crystal, symmetry, system, method, remark, result
Ir₂Bi₅O₁₂, "C2/m, No. 12", under +2.25% shear between [001] and [010], DFT-r2SCAN, -, mean distance to the closest neighbouring atom 2.167 Å; shortest bond length from O to its first coordination sphere 1.977 Å; maximum distance from O to its first-shell neighbors 2.475 Å
TiCr5Ga2, P-4m2, +1.5% uniaxial strain along [100], DFT-r2SCAN, doubtful, mean distance to the closest neighbouring atom 2.313 Å